First-principles data

DFT (PBEsol) predicts that interstitial H at the Σ3 (111)[1-10] symmetric tilt grain boundary in CsCl-type RuAl (one solute atom per 0.62 nm²) (remark: not checked against measurements) has a lowest segregation energy relative to an interstitial site in bulk RuAl (negative = favored) of -0.06 eV.